trigonal lithium hexafluorozirconate was studied in r²SCAN, where its density equals 3.69 g/cm^3, its formation energy with respect to competing phases equals -10 meV per atom and its E<sub>coh</sub> equals 5.26 eV atom⁻¹. Al<sub>2</sub>LaSi<sub>2</sub> in P-3m1, #164 was studied in r2SCAN+rVV10, where its elongation of the equilibrium crystal habit equals 1, its ECS flatness equals 1.026, its area-weighted mean surface energy from the Wulff construction equals 1.01 J/m2, its ΔE<sub>f</sub> (5 nm particle) equals -0.282 eV atom⁻¹ and its sphericity of the Wulff shape equals 0.92. Within r2SCAN, against HSE06's band edges, V on Bi's site in Bi3Al5O12 in Ia-3d is found to have a donor energy level below the bottom of the conduction band of 3.24 eV, an acceptor ionisation energy (E<sub>A</sub> − E<sub>V</sub>) of 2.76 eV and a depth ΔE of the deepest defect level from the closer of E<sub>c</sub> and E<sub>v</sub> of 1.60 eV. Within HSE06, Ga2AlAsTe3 in Cc is found to have a ΔH<sub>f</sub> of -0.47 eV atom⁻¹. ordered Hf<sub>0.2</sub>Ti<sub>0.8</sub>Te<sub>2</sub> (001) in C2/m, #12 (slab: large) was studied in the study of adsorption in BEEF-vdW (on RPBE's structures), where its BEEF-vdW ensemble uncertainty in the H adsorption energy equals 0.08 eV. Within HSE06, Ca2GeO4 in Pnma is found to have a calculated E<sub>g</sub> of 5.44 eV. Within r2SCAN+rVV10, rock salt rubidium chloride in Fm-3m, #225 is found to have a bulk modulus B<sub>0</sub> of 19 GPa. In experiments on it, the bulk modulus is 15.6 GPa (ultrasonic). F<sub>i</sub> in Ti<sub>2</sub>SiC MAX phase was studied in r²SCAN, where its interstitial fluorine binding energy equals 2.29 eV, its relaxation volume of one F interstitial equals 9.9 Å3 and its change in total magnetic moment of the cell on adding one F atom equals 0.00 Bohr magnetons.